Simulation summary

Crystal & Symmetry & Functional & VB1–VB2 splitting in the spin channel of the VBM [eV] \\
\hline
KCoO$_{2}$ & I$\bar{4}$2d, tetragonal & r2SCAN+U & 0.70 \\
Li2BiPuS4 & P2/m & r2SCAN & 0.00 \\